First-principles data

1. B2 NiMn (Pm-3m, No. 221), uniaxial strain ∥ [001]: +1.5%: LAK total magnetic moment per atom 2.47 μ_B/atom
2. BaCaPF (P4/nmm, No. 129): SevenNet-l3i5+D3(BJ) (machine-learned potential) (remark: without LO-TO splitting) top zone-centre optical mode 303 cm-1